Computed values

Compound; Space group; Case; Functional; Remark; Result; experimental value
SnC2N2Se2; P-1; -; r2SCAN+rVV10; -; electron effective mass m* 1.18 mₑ; -
hexagonal delafossite YCuO2; -; -2.4% biaxial strain in the (10-10) plane; DD-RSH-CAM; -; calculated band-gap energy 4.63 eV; unstrained YCuO2 (phase not stated): optical gap 3.5 eV
C18H4Cl4As4S4; P-1; -; r2SCAN+D3(BJ); doubtful: the cells may differ in a second way, such as a distortion that only some of them made, so their differences needn't come from the stated change; electron effective mass m* 2.80 mₑ; -
RbYIn2Br6; R3; +0.8% biaxial strain in the (10-10) plane; HSE06; -; V/N 41.2 A^3/atom; -
Cd3ZnS2Te2; Pm; -; MACE-MPA-0 (machine-learned potential); without LO-TO splitting; highest Γ-point phonon frequency 237 cm-1; -
Sr2PtH4; I4/mmm; -; PBEsol; -; V/N 14.0 A^3/atom; -
Y3NiAl3Ge2; P-62m; -; LDA; -; DOS within ~0.2 eV of E_F 0.493 states/eV per atom; -
TbPdAl5; P4/mmm; -; PET-OMat-S (machine-learned potential); without LO-TO splitting; highest Γ-point phonon frequency 321 cm-1; -
HfS3 (hafnium trisulfide); P21/m; +3% uniaxial strain along [100]; TASK; -; electron effective mass m* 0.62 mₑ; -
BaZrPbO5; C2/c; -0.5% biaxial strain in the (100) plane; HSE06; -; "lattice parameter a 7.386 angstrom; length of lattice vector b 9.951 angstrom; lattice parameter c 7.834 angstrom; ρ 6.449 g/cm3; ⟨d_NN⟩ 2.116 angstrom; smallest first-neighbour distance of lead 2.042 angstrom"; -
HfMoS2Te2; P-6m2; -; vdW-DF-cx; -; V/N 21.9 A^3/atom; -
Ir5Ni7; P3m1; -; HSE06; doubtful: it includes the strain energy of another functional's geometry; formation energy from the elements -0.02 eV atom⁻¹; -